First-principles data

## Sc₂NBr₂ (R3̄m, no. 166)
rev-vdW-DF2 results
sliding energy barrier: 0.92 meV Å⁻²
interlayer sliding barrier (at the harder gap if there are two): 0.92 meV Å⁻²

## Sc₂CBr₂ (R3̄m, no. 166)
r²SCAN+rVV10 results
sliding energy barrier: 0.93 meV Å⁻²
interlayer sliding barrier (at the harder gap if there are two): 0.93 meV Å⁻²

## platinum disulphide (PtS₂) (P2₁/c, no. 14)
r²SCAN+D4 results
sliding energy barrier: 4.87 meV Å⁻²

## TaSeS (P3m1)
rev-vdW-DF2 results
sliding energy barrier: 1.27 meV Å⁻²
interlayer sliding barrier (at the harder gap if there are two): 1.72 meV Å⁻²